r2SCAN predicts that trigonal CsTlZn₂Sb₂ (P3̄m1) has a hole mass (harmonic mean over directions) of 0.386 m_e.